According to DFT-r2SCAN, the (11-20) trigonal ZrSn₂O₆ surface (P-31m) has a surface formation energy of 1.4 J/m².

According to r2SCAN+rVV10, the (101) monoclinic PbMgI₄ surface (P2/m) has a surface formation energy of 0.2 J/m².

According to r2SCAN+rVV10, the (0001) gamma-gallium selenide surface (R3m) has a surface formation energy of 0.1 J/m².

According to DFT-r2SCAN, the (001) surface of Ba2RuO3 (Immm) has a surface formation energy of 0.5 J/m².